First-principles data

Q: What does DFT (r2SCAN) give for MgZrF6 in Fm-3m?
A: The heat of formation is -3.99 eV per atom.